an N vacancy with added H near the interface of h-BN on monolayer MoS2, 1.8 Å into the h-BN from interface 1; r2SCAN+rVV10 (remark: one site in one model; includes a wider rearrangement of the stack; not checked against measurements); binding energy (positive if bound) relative to interstitial H 3.6 Å into the h-BN (Fermi level at the VBM of monolayer MoS2) 0.09 eV